Computed values

Crystal & System & Method & d(P–Si) at the TS (bond formed) [angstrom] & d(H–Si) at the TS (bond formed) [angstrom] & TS bond length of the P–H bond that is cleaved [angstrom] & Lower bound on ν_imag at the transition state [cm⁻¹] \\
\hline
clean 2×1 Ge(001) with all top-layer sites occupied by silicon & reaction PH3(g) → PH2* + H* (dissociative adsorption) at the two atoms of one dimer (bare Si and bare Si), A = 2.56 nm² per surface cell & r²SCAN+rVV10 & 2.28 & 2.05 & 1.57 & 888 \\